Computed values

| formula | space group | method | remark | formation energy per atom [eV per atom] |
|---|---|---|---|---|
| Pt-Rh-Al compound Pt₂RhAl | No. 123 | RPA@PBEsol | doubtful: it includes the strain energy of another functional's geometry | -0.66 |
| barium magnesium chloride Ba₂MgCl₆ | No. 189 | r²SCAN | - | -2.54 |
| Br4 Cs2 I2 Mg1 Sr1 | No. 139 | r2SCAN+SOC | doubtful: it includes the strain energy of another functional's geometry | -2.05 |
| Cd3 S2 Se4 Zn3 | No. 156 | vdW-DF3-opt1 | - | -0.67 |
| lutetium silicide LuSi | No. 63 | WC | doubtful: it includes the strain energy of another functional's geometry | -0.84 |
| Mg-Hf-Ir-Tl compound MgHfIrTl | No. 216 | LDA | - | -0.26 |
| ordered AuSeI₀.₂₅Br₀.₇₅ | No. 1 | PBEsol+SOC | doubtful: it includes the strain energy of another functional's geometry | -0.14 |
| Pt2CuAl | P4/mmm | TM | - | -0.68 |